DFT results

Ti2NbIn (Cmcm), (001) surface, 7.1 Å film / HSE12s (remark: doubtful: it includes the strain energy of another functional's geometry) / E_surf 2.05 J m-2
Ga3FeSc4(110) surface (No. 123), 9.1 Å thick layer / DFT (PBEsol) / E_surf 1.55 J m-2